Compound & Symmetry & System & Theory & Electron affinity [eV] \\
\hline
rhombohedral Ga$_2$GeTe & R3m & (11$\bar{2}$0) slab, 4.2 Å film & r2SCAN+D3(BJ) & 3.85 \\